Simulation summary

Formula & Case & Theory & Remark & Result \\
\hline
rock-salt magnesia & nearest-neighbor Li$_\text{Mg}$–Li$_\text{Mg}$ pair, charge 0, spin 1, about D2h symmetry, nucleus: Mg with 6 O at 2.04 to 2.12 Å, 2.1 Å from the atom with the most spin, mean of 4 alike & HSE & HSE06, which gave the structure, may spread the hole too far & ²⁵Mg quadrupolar coupling constant C$_Q$ 1.73 MHz; quadrupole asymmetry parameter 0.79; net unpaired spin inside the atomic Voronoi polyhedron -0.001 electrons; s-orbital spin population in the atom's PAW sphere -0.002 electrons; integrated d spin density inside the atomic PAW sphere 0.001 electrons \\
bare NiAl(110) & ordered monolayer of the phosphonic acid C10H6F17O3P (R-PO(OH)2 → RPO3* + H2, R = 1H,1H,2H,2H-perfluorodecyl) & rev-vdW-DF2 & this kind of calculation missed its lab check & packing density with the lowest energy per molecule among 2.47, 2.89 and 3.46 2.89 molecules/nm² \\